Calculated properties

Task: estimate the r2SCAN result for CdF<sub>3</sub>Tl [Pm-3m, no. 221].
Answer: density-of-states mass of the electrons 1.32 mₑ, electron mass in the lightest direction 0.61 mₑ, electron mass in the heaviest direction 0.61 mₑ, electrons' distance to the next band at their edge 3.66 eV, density-of-states mass of the holes 6.95 mₑ and hole mass in the lightest direction 1.07 mₑ

Task: estimate the r²SCAN+rVV10 result for As<sub>4</sub>FeGa<sub>3</sub> [P-4m2, no. 115].
Answer: density-of-states mass of the electrons 2.15 mₑ, electron mass in the lightest direction 0.88 mₑ, electron mass in the heaviest direction 2.11 mₑ, electrons' distance to the next band at their edge 0.07 eV, density-of-states mass of the holes 2.39 mₑ and hole mass in the lightest direction 1.04 mₑ

Task: estimate the r²SCAN+rVV10 result for GeP<sub>2</sub> [I-42m, no. 121].
Answer: density-of-states mass of the electrons 1.02 mₑ, electron mass in the lightest direction 0.39 mₑ, electron mass in the heaviest direction 0.50 mₑ, electrons' distance to the next band at their edge 0.87 eV, density-of-states mass of the holes 1.22 mₑ and hole mass in the lightest direction 0.41 mₑ

Q: What does r²SCAN+rVV10 give for AsIn<sub>3</sub>Se<sub>3</sub> [Cm, no. 8]?
A: The density-of-states mass of the electrons is 0.13 mₑ, the electron mass in the lightest direction is 0.10 mₑ, the electron mass in the heaviest direction is 0.19 mₑ, the electrons' distance to the next band at their edge is 1.40 eV, the density-of-states mass of the holes is 1.16 mₑ and the hole mass in the lightest direction is 0.18 mₑ.

Task: estimate the r2SCAN result for Li6Zr2O7 [C2/c].
Answer: density-of-states mass of the electrons 1.93 mₑ, electron mass in the lightest direction 0.67 mₑ, electron mass in the heaviest direction 1.57 mₑ, electrons' distance to the next band at their edge 0.00 eV, density-of-states mass of the holes 2.62 mₑ and hole mass in the lightest direction 1.22 mₑ

Q: What does r²SCAN+D4 give for beta-ClNZr?
A: The density-of-states mass of the electrons is 2.92 mₑ, the electrons' least distance to the next band, among the states near their edge is 1.10 eV, the electron mass in the lightest direction is 0.54 mₑ, the electrons' distance to the next band at their edge is 1.14 eV, the density-of-states mass of the holes is 1.12 mₑ and the holes' least distance to the next band, among the states near their edge is 1.45 eV.

Q: What does r²SCAN+rVV10 give for CuP<sub>3</sub>Si<sub>2</sub> [Cmc2<sub>1</sub>, no. 36]?
A: The density-of-states mass of the electrons is 1.21 mₑ, the electron mass in the lightest direction is 0.37 mₑ, the electron mass in the heaviest direction is 0.40 mₑ, the electrons' distance to the next band at their edge is 0.04 eV, the density-of-states mass of the holes is 1.08 mₑ and the hole mass in the lightest direction is 0.42 mₑ.

Task: estimate the r²SCAN+rVV10 result for MnNaSb [P4/nmm, no. 129].
Answer: density-of-states mass of the electrons 2.37 mₑ, electron mass in the lightest direction 1.16 mₑ, electron mass in the heaviest direction 1.19 mₑ, electrons' distance to the next band at their edge 0.00 eV, density-of-states mass of the holes 2.29 mₑ and hole mass in the lightest direction 0.42 mₑ

Q: What does r2SCAN give for ordered Cr<sub>2</sub>Se<sub>1.5</sub>S<sub>1.5</sub> [R3, no. 146]?
A: The density-of-states mass of the electrons is 5.86 mₑ, the electron mass in the lightest direction is 2.71 mₑ, the electron mass in the heaviest direction is 2.79 mₑ, the electrons' distance to the next band at their edge is 0.00 eV, the density-of-states mass of the holes is 2.13 mₑ and the hole mass in the lightest direction is 0.70 mₑ.

Task: estimate the r2SCAN result for calcite-type CO<sub>3</sub>Zn.
Answer: density-of-states mass of the electrons 1.15 mₑ, electron mass in the lightest direction 0.59 mₑ, electron mass in the heaviest direction 1.14 mₑ, electrons' distance to the next band at their edge 0.51 eV, density-of-states mass of the holes 5.60 mₑ and hole mass in the lightest direction 1.46 mₑ

Q: What does r2SCAN give for Ag<sub>2</sub>MgSe<sub>2</sub> [P-3m1, no. 164]?
A: The density-of-states mass of the electrons is 0.10 mₑ, the electron mass in the lightest direction is 0.09 mₑ, the electron mass in the heaviest direction is 0.12 mₑ, the electrons' distance to the next band at their edge is 2.89 eV, the density-of-states mass of the holes is 2.31 mₑ and the hole mass in the lightest direction is 0.28 mₑ.

Task: estimate the r2SCAN result for BaO<sub>6</sub>PbSi<sub>2</sub> [Cmcm, no. 63].
Answer: density-of-states mass of the electrons 1.50 mₑ, electron mass in the lightest direction 0.64 mₑ, electron mass in the heaviest direction 2.04 mₑ, electrons' distance to the next band at their edge 0.58 eV, density-of-states mass of the holes 8.11 mₑ and hole mass in the lightest direction 1.37 mₑ

Q: What does r²SCAN+rVV10 give for Ag<sub>2</sub>IrNbS<sub>4</sub> [R3m, no. 160]?
A: The density-of-states mass of the electrons is 1.58 mₑ, the electron mass in the lightest direction is 0.28 mₑ, the electron mass in the heaviest direction is 0.49 mₑ, the electrons' distance to the next band at their edge is 1.47 eV, the density-of-states mass of the holes is 1.71 mₑ and the hole mass in the lightest direction is 0.41 mₑ.

Q: What does r2SCAN give for BiInS2Cl2 [P21/m]?
A: The density-of-states mass of the electrons is 0.43 mₑ, the electron mass in the lightest direction in r2SCAN is 0.25 mₑ, the electron mass in the heaviest direction is 0.89 mₑ, the electrons' distance to the next band at their edge is 0.64 eV, the density-of-states mass of the holes is 5.96 mₑ and the hole mass in the lightest direction is 1.48 mₑ.

Task: estimate the r²SCAN+rVV10 result for MnGe3Se4 [R3m].
Answer: density-of-states mass of the electrons 0.53 mₑ, electron mass in the lightest direction 0.21 mₑ, electron mass in the heaviest direction 0.34 mₑ, electrons' distance to the next band at their edge 0.00 eV, density-of-states mass of the holes 0.15 mₑ and hole mass in the lightest direction 0.07 mₑ

Task: estimate the r2SCAN result for ordered W<sub>0.5</sub>Mo<sub>0.5</sub>Te<sub>2</sub> [P-6m2, no. 187].
Answer: density-of-states mass of the electrons 1.65 mₑ, electron mass in the lightest direction 0.50 mₑ, electron mass in the heaviest direction 0.51 mₑ, electrons' distance to the next band at their edge 0.74 eV, density-of-states mass of the holes 1.23 mₑ and hole mass in the lightest direction 0.61 mₑ

Q: What does r²SCAN+rVV10 give for ClInS [Pmmn, no. 59]?
A: The density-of-states mass of the electrons is 0.41 mₑ, the electron mass in the lightest direction is 0.33 mₑ, the electron mass in the heaviest direction is 0.60 mₑ, the electrons' distance to the next band at their edge is 0.08 eV, the density-of-states mass of the holes is 2.28 mₑ and the hole mass in the lightest direction is 0.35 mₑ.

Task: estimate the r2SCAN result for montroydite (HgO) [Pnma, no. 62].
Answer: density-of-states mass of the electrons 2.61 mₑ, electron mass in the lightest direction 0.59 mₑ, electron mass in the heaviest direction 3.67 mₑ, electrons' distance to the next band at their edge 1.72 eV, density-of-states mass of the holes 4.77 mₑ and hole mass in the lightest direction 0.78 mₑ

Q: What does r²SCAN+D4 give for 2H-WSeS [P63mc]?
A: The density-of-states mass of the electrons is 1.79 mₑ, the electrons' least distance to the next band, among the states near their edge is 0.59 eV, the electron mass in the lightest direction is 0.52 mₑ, the electron mass in the heaviest direction is 0.57 mₑ, the electrons' distance to the next band at their edge is 0.77 eV and the density-of-states mass of the holes is 0.76 mₑ.

Q: What does r2SCAN give for LaAgTi2O6 [Fm-3m]?
A: The density-of-states mass of the electrons is 3.51 mₑ, the electron mass in the lightest direction is 0.73 mₑ, the electron mass in the heaviest direction is 0.73 mₑ, the electrons' distance to the next band at their edge is 0.00 eV, the density-of-states mass of the holes is 4.37 mₑ and the hole mass in the lightest direction is 2.21 mₑ.

Q: What does r²SCAN+rVV10 give for Cd7In2Te10 [C2]?
A: The density-of-states mass of the electrons is 0.11 mₑ, the electron mass in the lightest direction is 0.12 mₑ, the electron mass in the heaviest direction is 0.13 mₑ, the electrons' distance to the next band at their edge is 1.32 eV, the density-of-states mass of the holes is 1.34 mₑ and the hole mass in the lightest direction is 0.51 mₑ.

Q: What does r2SCAN give for B<sub>6</sub>O<sub>13</sub>Zn<sub>4</sub> [I-43m, no. 217]?
A: The density-of-states mass of the electrons is 0.64 mₑ, the electron mass in the lightest direction is 0.66 mₑ, the electron mass in the heaviest direction is 0.66 mₑ, the electrons' distance to the next band at their edge is 3.94 eV, the density-of-states mass of the holes is 13.61 mₑ and the hole mass in the lightest direction is 4.61 mₑ.

Task: estimate the r2SCAN result for ilmenite-type CaO<sub>3</sub>Sn.
Answer: density-of-states mass of the electrons 0.39 mₑ, electron mass in the lightest direction 0.37 mₑ, electron mass in the heaviest direction 0.46 mₑ, electrons' distance to the next band at their edge 3.42 eV, density-of-states mass of the holes 16.57 mₑ and hole mass in the lightest direction 3.42 mₑ

Task: estimate the r²SCAN+rVV10 result for KLaSe<sub>4</sub>Si [P2<sub>1</sub>, no. 4].
Answer: density-of-states mass of the electrons 2.23 mₑ, electron mass in the lightest direction 0.76 mₑ, electron mass in the heaviest direction 7.93 mₑ, electrons' distance to the next band at their edge 0.43 eV, density-of-states mass of the holes 1.95 mₑ and hole mass in the lightest direction 0.25 mₑ